First-principles data

Crystal & Symmetry & System & Method & Remark & Result \\
\hline
diamond cubic Si & No. 227 & Au–Se defect pair (Au$_\text{Si}$–Se$_\text{Si}$), charge 0, spin 1/2, about Cs symmetry, nucleus: Si with 4 Si at 2.35 to 2.36 Å, 5.82 Å from the atom with the most spin, mean of 2 alike & DD-PBE0 on HSE06 geometries & sensitive to the k-mesh; the isotropic part lacks core polarization & ²⁹Si Fermi contact term -10.0 MHz; axial spin-dipolar term b of the ²⁹Si A-tensor (A∥ = a$_{iso}$ + 2b) -2.03 MHz \\
chlorinated (110) surface of rutile TiO$_2$ bearing 2.6 Cl/nm² at terminal sites and 2.6 Cl/nm² at bridging sites & - & etch step *TiCl2 + HCl(g) → *TiCl2-Cl + H (on 1 O), where Cl is shared with Ti (HCl splitting its H-Cl bond), site with one Ti having initial d(Ti–O) = 1.83, 1.84, 1.96, 2.01 Å and d(Ti–Cl) = 2.47, 2.50 Å, cell area 1.15 nm² & rev-vdW-DF2//r2SCAN+rVV10 & not checked against measurements; includes the strain of a crowded layer; other bonds change too; sensitive to the slab's thickness; the product isn't quite the equation's & energy of the product relative to the separated reactants -0.11 eV \\
the aqueous equilibrium [Hf(C2O4)(OH)4]²⁻ + C2H2O4 ⇌ [Hf(C2O4)2(OH)2(H2O)]²⁻ + H2O & - & ligand, in any protonation state: oxalate & ωB97M-V/SMD//B3LYP-D4 with no outer waters & not checked against measurements, and ωB97M-V/SMD's mean absolute error on binding constants is 9.3 log units & log10 equilibrium constant (25 °C) 18.8; standard Gibbs free energy of reaction at 25 °C -107.3 kJ/mol \\
fluorinated bixbyite Y$_2$O$_3$(111) surface (3.1 bridging F/nm²) & - & C atom (in C5HF6O2; bonded to 3 F and C; C-F 1.33 to 1.35 Å, C-C 1.54 Å) of reacted hexafluoroacetylacetone (enol) (split into C5HF6O2 (on Y) and H (on O)), 0.52 nm⁻² coverage & PBEsol ΔSCF on r2SCAN+rVV10 geometries & not checked against measurements; other products may be lower; less sure, as electrons probably drifted into a level that the hole pulls down & C 1s core-level shift (CLS) referenced to C in gas-phase hfacH bound to 3 F and C with bond lengths to heavy atoms of 1.34, 1.34, 1.34 and 1.52 Å -1.67 eV \\
reaction Sc(N(CH3)2)3* → Sc(N(CH3)2)2* + N(CH3)2* on Al/Sc-terminated Al3Sc(111) precovered with 10.3 Sc per nm² & - & slab area 2.03 × 10⁻¹⁴ cm² per cell & r2SCAN+rVV10//rev-vdW-DF2 & the same calculation in rev-vdW-DF2 missed its lab check on clean surfaces' barriers; may include the slab's own magnetism & energy barrier for the surface reaction from the adsorbed initial state 0.74 eV; apparent activation barrier, referenced to the gas-phase reactant -4.25 eV; ΔE$_a$,app (covered − clean), with gas-phase reference states -2.05 eV \\
gaseous HfOBr2 & - & name: dibromooxohafnium & binary-encounter-Bethe (BEB) theory on G0W0 levels//ωB97X-D3(BJ) & not checked against measurements & electron-impact total ionization cross section (TICS) at 12 eV 0.372 Å²; electron-impact total ionization cross section (TICS) at 15 eV 2.79 Å²; electron-impact total ionization cross section (TICS) at 20 eV 6.33 Å²; electron-impact total ionization cross section (TICS) at 30 eV 10.6 Å²; electron-impact total ionization cross section (TICS) at 50 eV 13.6 Å²; electron-impact total ionization cross section (TICS) at 70 eV 14.1 Å² \\
bixbyite In2O3 & Ia-3 & interstitial F next to interstitial H, net spin 1 μB at charge +1 and 0 μB at charge 0 & DD-r2SCAN & such values missed their lab check & effective vibrational quantum ħΩ at charge +1 along the generalized coordinate Q between charge states +1 and 0 23 meV; Franck–Condon shift d$_{FC}$ in charge state 0, from the geometry of charge state +1 1.16 eV; electron–phonon coupling strength (Huang–Rhys factor) in charge state 0, from the geometry of charge state +1 37; effective vibrational quantum ħΩ at charge 0 along the generalized coordinate Q between charge states +1 and 0 28 meV; PL FWHM (0 K, electron capture, initial charge +1) 0.49 eV \\
one Ti atom adsorbed on a freestanding 1H-MoS$_2$ monolayer bearing one upper-surface V_S, at 2% biaxial tension & - & adatom arriving from the upper side, at its relaxed position & r2SCAN+rVV10 & this method missed its lab check & height above the mid-plane of the sheet 1.83 Å \\
hydroxylated hexagonal La$_2$O$_3$(0001) surface with 10.0 OH/nm² & - & reaction O-La(iPrCp)2* + H2O → O-La(iPrCp)(OH)* + iPrCpH (co-reactant's ligand exchange; following O-H* + La(iPrCp)3 → O-La(iPrCp)2* + iPrCpH; the grafted La is bonded to one O and two OH of the surface), slab model with a 1.20 nm² lateral cell & transition-state theory on rev-vdW-DF2//r2SCAN+rVV10 & r2SCAN+rVV10 missed its lab check on barriers; the barrier may be largely the molecule's release from another site; the products lie above the transition state & log10 of the reaction rate per free site in s⁻¹ from the gas at 1 Torr and 100 °C 3.6; log10 of the reaction rate per free site in s⁻¹ from the gas at 1 Torr and 200 °C 3.3; log10 of the reaction rate per free site in s⁻¹ from the gas at 1 Torr and 300 °C 3.2; log10 of the reaction rate per free site in s⁻¹ from the gas at 1 Torr and 400 °C 3.1; log k (base 10, s⁻¹) referenced to the adsorbed state, T = 100 °C 5.5; log k (base 10, s⁻¹) referenced to the adsorbed state, T = 200 °C 7.1 \\
CoSi$_2$ & No. 225 & diffusion of interstitial He, the diffusing helium pushes a host cobalt atom off its site and takes its place along the way & RPBE on rescaled r2SCAN geometries & not checked against measurements & migration barrier for 3D diffusion without ZPE correction 2.22 eV; energy barrier to diffusion in 3D with zero-point vibrational energy from r2SCAN 2.21 eV \\
amorphous In-Ga oxide (In:Ga = 1:2) & - & Ga atom (bonded to 5 O; 3.68 Å from the defect) at interstitial H (charge -1; as a hydroxyl; nearest metals Ga at 2.4 Å, Ga at 2.5 Å, Ga at 2.5 Å, In at 2.9 Å and Ga at 3.2 Å) & HSE06 on r2SCAN geometries & such values missed their lab check; a learned potential made the glass; metals trap two of the electrons, and in HSE06 such forms are almost never as stable as charge +1; the sign means little, as η is near 1 & ⁷¹Ga quadrupolar coupling constant C_Q -15.0 MHz \\
Se_N at a two-Si-backed N dangling-bond site near the Si$_2$N$_2$O/Si(001) interface & - & at a depth of 0.4 Å in amorphous Si$_2$N$_2$O from interface 1 & HSE06 & one site in one model & M$_{tot}$ (spin) for charge state 0 0.00 μ_B; shortest bond length of the Se atom, to Si, charge state 0 2.205 Å; intrinsic atomic orbital (IAO) partial charge of Se in charge state 0 -0.27 e \\
LaF$_3$(0001) & - & ligand transfer F* + TiCl4 → Cl* + TiFCl3, which hands Cl to a top La atom (originally bonded to 9 F; already with 1 Cl in place of as many F), periodic surface cell, 1.33 nm² in area & rev-vdW-DF2//r2SCAN+rVV10 & r2SCAN+rVV10 missed its lab check on barriers; a lower path may exist; other bonds change too & reaction barrier with respect to the adsorbed reactant 0.49 eV; transition-state energy relative to the separated reactants -0.48 eV; E$_a$,rev (from the adsorbed products) 0.74 eV; effective barrier including desorption, defined as the largest rise from any state to a later state 0.94 eV \\
InF$_3$(01-12) & - & reaction In(acnac)2* + F* + Hacnac(g) → In(acnac)3* + HF(g) (acnac = 4-iminopent-2-en-2-olate) at a top In atom (originally bonded to 6 F), periodic surface cell, 1.17 nm² in area & rev-vdW-DF2//r2SCAN+rVV10 & not checked against measurements; a state may be metastable; crowded by its periodic images & reaction energy of ligand uptake 0.65 eV \\
4H-SiC with SiO$_2$ films on its polar faces & - & Si atom (bonded to 2 O at 1.59 to 1.67 Å, 1 C at 2.02 Å and 1 Si at 2.63 Å; 1.4 Å from the defect's centre; 1.5 Å into the amorphous SiO2 from the interface at the C face (000-1) of 4H-SiC) at an O vacancy (charge 0; 2.5 Å into the amorphous SiO2 from the interface at the C face (000-1) of 4H-SiC) in a stack & HSE06 & one small model of the interface & IAO atomic charge of silicon in the electronic ground state 1.17 e \\
bare α-Al2O3(1-102) & - & surface Al atom (bonded to 5 O, and to Br of the adsorbate; 0.1 Å below the adsorbate-free surface's top heavy atom) beside reacted HBr (split into Br (on Al) and H (on O)), coverage 0.82 per nm² & r2SCAN on r2SCAN+rVV10 geometries & other products may be lower & Bader atomic charge q(Al) in the electronic ground state 2.48 e; Bader charge on core-ionised Al, counting the hole's positive charge 2.78 e \\
prereaction complex for the ligand exchange RhCl3(g) + SiH2I2(g) → RhCl2I(g) + SiH2ClI(g) & - & multiplicity = 1 & ωB97X-D3(BJ) & - & Rh–I distance for the extra bond between the two reactants 2.71 Å; Mayer bond index of the additional Rh–I bond joining the two reactants 0.49; Σq_Hirshfeld (atoms of reactant 1) -0.43 e \\
Be-Si co-doped wurtzite GaN with 4.17% Be and 4.17% Si on the cation sites & - & zero pressure, one Ga$_{44}$Be$_2$Si$_2$N$_{48}$ SQS & r2SCAN+rVV10 & not checked against measurements & electromechanical coupling coefficient k_t² 1.4 % \\
aqueous oxidation of the Si-C bond in SiF$_3$-CH$_2$SiH$_3$, a cluster model of SiC or SiCO, by H$_2$O$_2$ & - & extra explicit H2O: 3, etchant: 1 mol/L, reaction type: multistep oxidation & r2SCAN-D4/SMD//B3LYP-D4 & this method missed its lab check; the change with temperature is unreliable & per-bond log10 TST rate (rate in s⁻¹) for 1 M etchant at T = 80 °C 0.3 \\
beta-Ga$_2$O$_3$ & No. 12 & Ir incorporated on the Ga sublattice (Ir$_\text{Ga}$), charge +1, spin 1/2, on the Ga site with 6 O at a mean 2.00 Å, about Cs symmetry, nucleus: Ga with 4 O at 1.82 to 1.91 Å, 3.36 Å from the atom with the most spin & HSE06 & - & e²qQ/h for ⁶⁹Ga 22.2 MHz; EFG asymmetry parameter η 0.10; N↑ − N↓ in the atom's Voronoi cell 0.005 electrons; atomic s spin population ρ$_s$ (PAW sphere) 0.002 electrons; p-projected spin magnetization within the atom's PAW sphere 0.004 electrons; d-projected spin magnetization within the atom's PAW sphere 0.001 electrons \\
amorphous 1:1:4 indium-gallium-zinc oxide & - & Zn atom (with a share of the trapped electrons; neighbours O at 2.04, 2.05 and 2.11 Å; nearest metal Zn at 2.58 Å; 1.67 Å from the defect) at an O vacancy (charge 0; the missing O was bonded to 3 Zn; nearest metals Zn at 1.6 Å, Zn at 1.7 Å, Zn at 2.1 Å, Zn at 3.0 Å and Zn at 3.0 Å) & HSE06 ΔSCF on r2SCAN geometries & not checked against measurements; a learned potential made the glass & Zn 2p XPS binding energy shift vs. the mean over Zn atoms in the defect-free film -0.25 eV \\
a shorted capacitor of tetragonal (P4mm) PbTiO3 (001) between Pt(001) electrodes & - & 17 cation planes thick, ending in PbO, fcc Pt strained to fit the film, abrupt single-domain model, with Ba in place of all the outermost cations at its top interface & PBEsol on r2SCAN+rVV10 geometries & not checked against measurements & ΔE (P$_{up}$ state minus P$_{down}$ state) 0.05 J/m^2 \\
Al7BN8 & Cm & interstitial Ti, an ordered alloy & DD-RSH-CAM & a lower state may be missing; a further charge may be stable; this method missed its lab check & most positive thermodynamically stable charge state 4 e; lowest stable charge state -2 e \\
HfSiO$_4$ & No. 141 & Si–Ti defect pair (Si$_\text{Hf}$–Ti$_\text{Hf}$), charge -1, spin 1/2, about Cs symmetry, nucleus: O with 1 Si at 1.63 Å, 1 Ti at 1.97 Å and 1 Hf at 2.17 Å, 1.97 Å from the atom with the most spin & PBEsol on HSE06 geometries & - & ¹⁷O Fermi contact term 7.41 MHz; ¹⁷O dipolar hyperfine coupling T (A∥ = a$_{iso}$ + 2T) -2.07 MHz; nuclear quadrupole coupling constant of ¹⁷O -2.35 MHz; N↑ − N↓ in the atom's Voronoi cell 0.020 electrons \\
interstitial Sb in amorphous Ta$_{40}$W$_{35}$Si$_{25}$ & - & relaxed from the largest voids, site-averaged & r2SCAN & a learned potential made the glass & net atomic charge of Sb at its resting site from Bader analysis -0.66 e; Bader atomic volume of Sb in the relaxed resting position 21.0 Å3; local moment on the Sb atom at its resting site 0 μ_B; nearest-neighbour distance from Sb at its equilibrium position 2.62 Å \\
α-cristobalite SiO2(101) with 4.9 single silanols per nm² & - & band of the bend of OH bonded to Si (mixed with the Si-O stretch of OH bonded to Si; the lower in wavenumber of 2 such; one mode per cell) at the reacting site after the step O-HfCl3* + H2O2 → O-HfCl2(OOH)* + HCl (earlier: HfCl4 binds at O-H and loses Cl as HCl), 1.6 nm² cell & PBEsol & not checked against measurements; the product may have lower forms & I$_{IR}$ per cell (E ⊥ surface) 66 km/mol \\
InGaZnO$_4$:Ta (R3m, 11.1% substitution on the Ga site, [Ta] = 1.4×10²¹ cm⁻³) & - & crystal with separate Ga and Zn layers, neutral dopants in a periodic supercell, undoped r2SCAN lattice parameters, C$_s$ site symmetry, without SOC & HSE06 on r2SCAN geometries & not checked against measurements; another form is close in energy, and other methods may prefer it & mean energy E$_d$ − E$_v$ of the Ta-derived d level within the conduction band 5.57 eV; lower edge of the Ta d level in the conduction band relative to the VBM 5.25 eV; top of the Ta d states in the conduction band, measured from the valence band maximum 5.97 eV; occupancy of the Ta d level in the conduction band 0.0 %; degree of localisation on Ta of the Ta d level in the conduction band 60 % \\
clean In$_{0.5}$Ga$_{0.5}$As(110) surface & - & N atom (bonded to 2 C, and to Ga of the surface) of intact adsorbed pyridine, 0.69 nm⁻² coverage & r2SCAN ΔSCF on r2SCAN+rVV10 geometries & its lab check passed, but had no case like this; the alloy is an ordered stand-in; less sure, as electrons probably drifted into a level that the hole pulls down & N 1s binding energy (referenced to the vacuum level of the adsorbate-free surface, calibrated to one measured line) 404.74 eV \\
one B atom on free-standing monolayer 1H-WSe2 with two Se vacancies, one in each face and as close as they can be & - & at the transition state for passing through & rev-vdW-DF2 on r2SCAN+rVV10 geometries & bonds of the sheet break open & total magnetization 1 μ_B \\
4H-SiC (P63mc) doped with cadmium to 3.0×10²¹ cm⁻³ (6.25% of the carbon sites) & - & periodic supercell, dopant charge state q = 0, h site next to 4 Si, undoped r2SCAN cell parameters, site point group 3m, SOC not included & LAK on r2SCAN geometries & not checked against measurements; the structure may be peculiar to so small a cell; another form is close in energy, and other methods may prefer it & energy of the lowest VBM-derived level in the doped crystal relative to the undoped VBM -0.254 eV; weight of the lowest split VBM level in the spectral function 71 %; energy of the second-lowest VBM-derived level in the doped crystal relative to the undoped VBM 4.299 eV; share of the valence-band-edge spectral weight in the second-lowest split level 8 % \\
amorphous 3:1:1 indium-gallium-zinc oxide & - & O atom (bonded to 2 In and 2 Zn; 2.97 Å from the defect) at an O vacancy with one H 2.2 Å away (charge -1; as H on metal; the missing O was bonded to 2 In and 1 Zn; the metals nearest to the vacant site are In at 1.6 Å, Zn at 1.7 Å, In at 2.4 Å, Ga at 3.3 Å and In at 3.5 Å) & r2SCAN & not checked against measurements; a learned potential made the glass; it may ionize in a larger cell; metals trap two of the electrons, and in HSE06 such forms are almost never as stable as charge +1; without the cell's charged background, about 0.2 eV higher per unit of positive charge; with the core hole its sign may differ & initial-state O 1s core-level binding energy shift relative to the O average in the defect-free film 0.04 eV; defect-induced initial-state shift in the O 1s binding energy of the same atom 0.03 eV \\
Cl_O defect in amorphous InGaZnO$_4$ & - & original O-site coordination: 1 Zn + 3 In at 1.97, 2.06, 2.20 and 2.21 Å, respectively & HISS & a learned potential made the glass; not checked against measurements; one site in one model & Fermi level, counted upwards from the conduction band minimum, at which the ion takes two electrons and parts into a neutral O vacancy and a distant ion (charge +1) -0.33 eV \\